{"formula": "Mn2FeTa6O18", "sg": "No. 12", "xc": "r2SCAN+U", "average Bader volume of Mn [Å³]": 9.7, "average Bader volume of Fe [Å³]": 9.6, "average Bader volume of Ta [Å³]": 9.0, "average Bader volume of O [Å³]": 13.0}
{"formula": "Y5Fe2S2", "sg": "No. 63", "xc": "r2SCAN", "average Bader volume of Y [Å³]": 18.8, "average Bader volume of Fe [Å³]": 24.5, "average Bader volume of S [Å³]": 27.8}
{"formula": "RhSi3P3", "sg": "No. 4", "xc": "r2SCAN", "average Bader volume of Rh [Å³]": 18.1, "average Bader volume of Si [Å³]": 10.5, "average Bader volume of P [Å³]": 22.2}
{"formula": "Cs2MgU2Te6", "sg": "No. 12", "xc": "r2SCAN+rVV10", "average Bader volume of Cs [Å³]": 40.5, "average Bader volume of Mg [Å³]": 7.2, "average Bader volume of U [Å³]": 22.8, "average Bader volume of Te [Å³]": 49.0}